Compound  Space group  Case  Functional  Remark  Result
clean Si(001)-2×1  -  band of the antisymmetric P-H stretch of PH2 bonded to Ge (one mode per cell) at the reacting site after the step PH3(g) → PH2* + H* (at the two atoms of one dimer (bare Ge and bare Ge)), 2.4 nm² cell  rev-vdW-DF2  the product may have lower forms  harmonic vibrational frequency 2271 cm^-1
zinc-blende GaAs  F-43m  Si on Ga's site, charge +1, Td symmetry, local vibrational mode: the only one, 3-fold degenerate  RPBE at r2SCAN's lattice  -  ω_harm (64-site cell, 1 k-point) 386 cm^-1
HfO2(-111) (monoclinic, clean surface)  -  band of the rock of CH3 bonded to Si (mixed with the antisymmetric Si-C stretch of CH3 bonded to Si; the 3rd highest in wavenumber of 3 such; 3 modes per cell) at the reacting site after the step SiMe3(NMe2) → SiMe3* + NMe2*, cell area 1.3 nm²  PBEsol  such values missed their lab check in r2SCAN+rVV10; the product may have lower forms  intensity-weighted mean harmonic frequency 655 cm^-1
baddeleyite (ZrO2)  -  oxygen-site carbon adjacent to zirconium-site magnesium, charge +2, at a 3-fold site of O, C1 symmetry, local vibrational mode: the highest of 3, mainly a stretch of O-C  PBEsol at r2SCAN's lattice  its lab check passed, but had no case like this  harmonic frequency 1254 cm^-1
alpha-quartz SiO2  -  silicon-site phosphorus adjacent to a fluorine interstitial, charge +1, C1 symmetry, local vibrational mode: the only one, mainly a stretch of O-P  RPBE at r2SCAN's lattice  its lab check passed, but had no case like this; may lie within the host's longitudinal optical band  harmonic frequency 1205 cm^-1
(0001)-oriented SiC (4H polytype) with one OH bonded to each uppermost silicon atom  -  band of the antisymmetric Si-O stretch of O bonded to two Si (one mode per cell) at the reacting site after the step O-H* + SiMe3(NMe2) → O-SiMe3* + HNMe2, cell area 1.0 nm²  PBEsol  an idealized termination; the product may have lower forms  harmonic vibrational frequency 1021 cm^-1
β-Si3N4(0001) (NH2: 6.0 nm⁻², NH: 6.0 nm⁻²)  -  band of the antisymmetric N-H stretch of weakly hydrogen-bonded NH2 bonded to Si (2 modes per cell) at the reacting site before the step N-H* + SiH3(NiPr2) → N-SiH3* + HNiPr2, cell area 1.5 nm²  rev-vdW-DF2  such values missed their lab check in r2SCAN+rVV10  intensity-weighted mean harmonic frequency 3492 cm^-1